Computed values

Crystal; Space group; System; Theory; Vacuum work function [eV]
TbIr2B2(010) surface; Fddd; 9.2 Å thick; DFT-PBEsol; 4.58
TiIr(010) surface; Cmcm; 12.2 Å thick; WC; 4.36
Sc2CuSe(001) surface; Cmcm; 11.6 Å thick; HISS; 3.21
BaPdInSn2; I4mm; (100) surface, 9.7 Å film; r²SCAN+SOC; 3.59